With r²SCAN, we obtain for Rh2RuTeS in P4mm an E_form of -0.22 eV atom⁻¹.